MgSrAsF (No. 129) was studied in r²SCAN, where its ε$_{∞}$ equals 5.51, its ionic dielectric constant equals 8.58, its optical index n equals 2.35, its birefringence magnitude equals 0.370, its below-bandgap Fresnel reflectance equals 0.162 and its high-frequency polarizability α$_{∞}$ equals 11.9 Å³ per formula unit.
Within r²SCAN + spin-orbit coupling, electron carriers in SNAS (NbAl$_{3}$Sr$_{3}$Si$_{2}$O$_{14}$) (remark: The electrons are so heavy that they may hop rather than move in bands, which the calculation assumes) is found to have a thermopower S with 1e+18 carriers/cm³ at 600 K of -804 μV K⁻¹, a thermopower S with 1e+19 carriers/cm³ at 600 K of -606 μV K⁻¹, a thermopower S with 1e+20 carriers/cm³ at 600 K of -407 μV K⁻¹ and a thermopower S with 1e+21 carriers/cm³ at 600 K of -202 μV K⁻¹.